Calculated properties

When Ti substituting for Zr in Y3ZrO (R-3m) (1 in 7) is calculated with DFT-PBEsol, the electronic DOS in a window of about ±0.4 eV centered on the Fermi energy is 1.088 states/eV per atom, the near-E_F spin polarization is 1.19 %, the total spin magnetic moment of the cell is 1.668 Bohr magnetons and the largest single-site spin moment (m_max) is 1.429 Bohr magnetons.

When Al1 As1 Ga2 P2 (Fmmm) is calculated with DFT-PBEsol, the electronic DOS in a window of about ±0.4 eV centered on the Fermi energy is 0.432 states/eV per atom.

We ran hybrid DFT (HSE06) on a Pb_{Ta} center in Pd1 Ta1 (P4/nmm) (1 in 16) and found that its electronic DOS in a window of about ±0.4 eV centered on the Fermi energy is 0.366 states/eV per atom.

We ran HSEsol on a neutral Sb vacancy in Ti7Nb3Ga3Sb3 (P-62m) (32-atom cell) (remark: doubtful: the average over energy may be far from the value at the Fermi level itself, and can even change the other way) and found that its electronic DOS in a window of about ±0.4 eV centered on the Fermi energy is 0.589 states/eV per atom.

We ran hybrid DFT (HSE06) on Ba1 Ga4 Ir2 Pd1 (R-3m) (remark: doubtful) and found that its electronic DOS in a window of about ±0.4 eV centered on the Fermi energy is 0.293 states/eV per atom.

We ran TM on an Au_{Hf} center (4-fold site) in Hf3 Si2 (P4/mbm) (1 in 24) and found that its electronic DOS in a window of about ±0.4 eV centered on the Fermi energy is 0.606 states/eV per atom.

When Pt3 Ru1 Si4 Zr2 (P-4m2) is calculated with vdW-DF2, the electronic DOS in a window of about ±0.4 eV centered on the Fermi energy is 0.341 states/eV per atom.

We ran rVV10 on Sc4Pd4SnPb (P4/m) and found that its electronic DOS in a window of about ±0.4 eV centered on the Fermi energy is 0.537 states/eV per atom.